First-principles data

gas-phase ligand-exchange reaction Ga(C2H5)(CH3)2 + Al(CH3)3 → Ga(CH3)3 + Al(C2H5)(CH3)2 by r2SCAN-D4//ωB97X-D3(BJ) (remark: not checked against measurements) -> enthalpy change from reactants to products at 298 K 3.8 kJ mol⁻¹